Task: estimate the HSE06 result for a neutral magnesium-site vacancy in hexagonal Mg$_3$Ag$_3$Sn (P6$_3$/m) (28-atom cell, μ$_i$ = μ$_i$(pure element)) (remark: doubtful: it includes the strain energy of another functional's geometry).
Answer: E$_f$ 0.72 eV

Q: What does PBEsol give for a neutral indium-on-phosphorus antisite (next to 3 Al and 1 In) in trigonal InAl$_3$P$_2$Sb$_2$ (P3m1) (32-atom cell, μ$_i$ = μ$_i$(pure element)) (remark: doubtful)?
A: The E$_f$ is 2.47 eV.